First-principles data

| crystal | case | functional | Ge-O Wiberg bond order (bond to the leaving group) | intrinsic atomic orbital charge on the central Ge [e] | intrinsic atomic orbital charge on the leaving O [e] |
|---|---|---|---|---|---|
| first intermediate in the aqueous cleavage of the Ge-O bond of GeCl3-OGeH3 (a cluster model of GeO2) by acid hydrolysis with H3O⁺ | 3 further explicit waters, etchant at 1 mol/L, associative path; at this point: adduct | ωB97M-V/SMD//B3LYP-D4 | 0.74 | 1.26 | -0.87 |